First-principles data

wurtzite-stannite Cu2MgS4Si, Ni-for-Si substitution, 1 of 4 replaced by DFT-r2SCAN (remark: doubtful: the moment doesn't fit the electron count, so bands are partly filled on this k-mesh) → cell spin magnetic moment 2.109 μB, max. atomic spin moment ms 1.292 μB
ordered In7.5Ga4.5Te6Se5As (Cm, #8), two widely spaced dopants by r2SCAN+D3(BJ) (remark: doubtful) → cell spin magnetic moment 0.444 μB, max. atomic spin moment ms 0.057 μB
Ag2Ga2PoSe3 (C2, #5), As-for-Se substitution (site 1 of 2), 1 of 12 replaced by GAM (remark: doubtful) → cell spin magnetic moment 0.228 μB, max. atomic spin moment ms 0.051 μB
indium mononitride (F-43m, #216), Nb-for-In substitution, 1 of 16 replaced by LAK (remark: doubtful) → cell spin magnetic moment 0.002 μB